Computed values

MACE-MPA-0+D3(BJ) (machine-learned potential) predicts that CaAl2ZrO6 (space group R3) has an enthalpy of formation of -3.32 eV per atom.
r2SCAN+rVV10 predicts that monoclinic Ca5S4Se (space group C2/m) (remark: doubtful: it includes the strain energy of another functional's geometry) has an enthalpy of formation of -2.47 eV per atom.